Computed values

PET-OMat-S (machine-learned potential) predicts that CrPt4 [P-1] has an isotropic shear modulus μ (Hill approximation) of 80.39 GPa, an E$_{VRH}$ of 213.9 GPa, a VRH Poisson's ratio of 0.330, a longitudinal sound velocity v$_l$ (polycrystalline) of 4.156 km/s, an isotropic aggregate V$_S$ of 2.092 km/s and an elastic-constant Debye temperature T$_D$ of 282.9 K.
vdW-DF predicts that ReSnF$_6$ [R-3, No. 148] (remark: doubtful: it includes the strain energy of another functional's geometry) has a formation enthalpy of -2.4 eV atom⁻¹.